{"formula": "monoclinic Sn3ZrSi4S2O14", "sg": "Pm, monoclinic", "xc": "SCAN", "hole mass (harmonic mean over directions) [m_e]": 1.259}
{"formula": "monoclinic Sn2S3Se", "sg": "Cm, monoclinic", "xc": "LDA", "remark": "doubtful", "hole mass (harmonic mean over directions) [m_e]": 0.897}
{"formula": "Sn2SSe3", "sg": "C2/m", "xc": "rSCAN", "hole mass (harmonic mean over directions) [m_e]": 0.614}
{"formula": "monoclinic SnGeSi4O12", "sg": "C2, monoclinic", "xc": "WC", "hole mass (harmonic mean over directions) [m_e]": 3.008}
{"formula": "NaLiTa2O6", "sg": "R3", "xc": "revPBE", "remark": "doubtful", "hole mass (harmonic mean over directions) [m_e]": 2.224}
{"formula": "monoclinic SnGeS2Se2", "sg": "Pm, monoclinic", "xc": "LDA", "remark": "doubtful: the gap is so narrow that the bands may be inverted", "hole mass (harmonic mean over directions) [m_e]": 0.522}
{"formula": "cubic Co4CdMgO8", "sg": "F-43m, cubic", "xc": "TASK", "hole mass (harmonic mean over directions) [m_e]": 3.669}
{"formula": "monoclinic ZnMgI4", "sg": "P2/m, monoclinic", "case": "ultrathin sheet, 2 layers thick", "xc": "r2SCAN+rVV10", "hole mass (harmonic mean over directions) [m_e]": 0.520}
{"formula": "monoclinic MoWTe4", "sg": "Cm, monoclinic", "case": "ultrathin sheet, 1 layer thick", "xc": "vdW-DF-cx", "hole mass (harmonic mean over directions) [m_e]": 0.539}
{"formula": "rhombohedral ZnSiN2", "sg": "R3m, rhombohedral", "xc": "GGA-PBE", "hole mass (harmonic mean over directions) [m_e]": 0.533, "shear modulus (Hill average) [GPa]": 90.38, "Young's modulus (Hill average) [GPa]": 229.8, "elastic constant C11 [GPa]": 313.5, "elastic constant C12 [GPa]": 109.5}
{"formula": "InGaS2", "sg": "P63mc", "xc": "LDA", "hole mass (harmonic mean over directions) [m_e]": 0.298}
{"formula": "monoclinic GaSe", "sg": "C2/m, monoclinic", "case": "ultrathin sheet, 2 layers thick", "xc": "r²SCAN", "hole mass (harmonic mean over directions) [m_e]": 2.225}
{"formula": "rhombohedral InAlGa2O6", "sg": "R3, rhombohedral", "xc": "AM05", "hole mass (harmonic mean over directions) [m_e]": 1.590}
{"formula": "monoclinic CoIn2Li3O6", "sg": "C2/m, monoclinic", "xc": "r²SCAN", "remark": "doubtful", "hole mass (harmonic mean over directions) [m_e]": 5.090}
{"formula": "monoclinic Al3Ga3AsP5", "sg": "Cm, monoclinic", "xc": "PBE+D3(BJ)", "hole mass (harmonic mean over directions) [m_e]": 0.270}
{"formula": "rhombohedral GeBi2Te4", "sg": "R-3m, rhombohedral", "case": "ultrathin sheet, 1 layer thick", "xc": "r2SCAN+rVV10", "hole mass (harmonic mean over directions) [m_e]": 0.684}
{"formula": "LaYGa2O6", "sg": "I-42m", "xc": "LAK", "hole mass (harmonic mean over directions) [m_e]": 0.882}
{"formula": "monoclinic SnZnO3", "sg": "C2/m, monoclinic", "xc": "PBE+D3(BJ)", "remark": "doubtful", "hole mass (harmonic mean over directions) [m_e]": 2.901}
{"formula": "monoclinic MoSeTe", "sg": "Cm, monoclinic", "case": "ultrathin sheet, 1 layer thick", "xc": "r2SCAN+rVV10", "hole mass (harmonic mean over directions) [m_e]": 0.758}
{"formula": "tetragonal SnMg2SiN4", "sg": "I-4, tetragonal", "xc": "SCAN", "hole mass (harmonic mean over directions) [m_e]": 1.091}
{"formula": "antiperovskite Ca3NBi", "xc": "LDA", "remark": "doubtful: the gap is so narrow that the bands may be inverted", "hole mass (harmonic mean over directions) [m_e]": 0.100}
{"formula": "monoclinic AlGa2YN4", "sg": "Pm, monoclinic", "xc": "GGA-PBE", "remark": "doubtful", "hole mass (harmonic mean over directions) [m_e]": 2.886}
{"formula": "orthorhombic GaMg2AgSe4", "sg": "Pmn21, orthorhombic", "xc": "r²SCAN", "hole mass (harmonic mean over directions) [m_e]": 0.641}
{"formula": "cubic Al4Bi3LaO12", "sg": "Im-3m, cubic", "xc": "TPSS", "hole mass (harmonic mean over directions) [m_e]": 1.203}
{"formula": "rhombohedral Zn3CdMg2O6", "sg": "R3, rhombohedral", "xc": "GGA-PBEsol", "remark": "doubtful", "hole mass (harmonic mean over directions) [m_e]": 0.629}
{"formula": "tetragonal Sn2TiHfPb4O12", "sg": "I4mm, tetragonal", "xc": "LAK", "hole mass (harmonic mean over directions) [m_e]": 0.819}
{"formula": "Hf2ZrSSe5", "sg": "Cm", "xc": "PBE+D3(BJ)", "remark": "doubtful: the gap is so narrow that the bands may be inverted", "hole mass (harmonic mean over directions) [m_e]": 0.289}
{"formula": "In2TeSe", "sg": "Cm", "case": "sheet, 2 layers", "xc": "r2SCAN+D3(BJ)", "hole mass (harmonic mean over directions) [m_e]": 2.846}
{"formula": "orthorhombic W2S3Te", "sg": "Pmc21, orthorhombic", "case": "ultrathin sheet, 2 layers thick", "xc": "r2SCAN+rVV10", "hole mass (harmonic mean over directions) [m_e]": 1.807}
{"formula": "orthorhombic Zn4Hg2Cd2P4Br3Cl", "sg": "Fmm2, orthorhombic", "xc": "LDA", "hole mass (harmonic mean over directions) [m_e]": 0.623}
{"formula": "orthorhombic GaAlInAs3", "sg": "C2221, orthorhombic", "xc": "r²SCAN", "hole mass (harmonic mean over directions) [m_e]": 0.152, "shear modulus (Hill average) [GPa]": 38.95, "Young's modulus (Hill average) [GPa]": 98.13, "highest zone-centre vibration of the computed cell [cm⁻¹]": 349.4}
{"formula": "rhombohedral CdPTe3", "sg": "R-3, rhombohedral", "case": "ultrathin sheet, 2 layers thick", "xc": "rev-vdW-DF2", "hole mass (harmonic mean over directions) [m_e]": 0.337}